compound & space group & case & theory & result \\
\hline
CdAlSbSe & R3m, No. 160 & on the lattice of CdAlSbS & HSE06 & computed minimum direct band gap 1.456 eV \\
CuRh3 & I4/mmm, No. 139 & - & PBEsol & electrical resistivity at 300 K 12 uOhm cm \\